Computed values

With TASK, we obtain for an O vacancy near the interface of m-HfO2(001) on a-SiO2 (6.2 Å into the amorphous SiO2 from interface 2, at a site bonded to 2 Si) (remark: one site in one model; a metastable level in HSE06; includes a wider rearrangement of the stack; not converged with the cell's size; the same calculation in HSE06 missed its lab check) a defect level (+2/+1) measured from the valence band edge of monoclinic HfO2 of 2.74 eV.